Calculated properties

crystal  space group  system  theory  remark  mean distance from the Cd site to its first shell of neighbours [Å]
SnCd4S4Se  #160  -  rev-vdW-DF2  doubtful: the result may have an error that comes from the set-up or the analysis  2.744
SnCd6SeTe6  #8  -  PBE  doubtful: the result may have an error that comes from the set-up or the analysis  3.016
ordered CdS0.25Te0.75  #6  -  PBEsol  -  3.021
Cd3SO6  P21/m  -  rev-vdW-DF2  -  2.287
AuCuCd4Sn4  #5  -  PBE  -  3.294
Cd6SSe2Te3  #5  -  PBE  doubtful: the result may have an error that comes from the set-up or the analysis  2.915
Cd8S2Se5Te  #6  -  rev-vdW-DF2  -  2.789
Cd4AlVO8  P2/m  -  PBE  -  2.331
Cd2SnGeO6  R3  on the lattice of Zn2SnGeO6  LDA  doubtful: the result may have an error that comes from the set-up or the analysis  2.151
Cd4S2SeTe  #6  -  r2SCAN+rVV10  -  2.739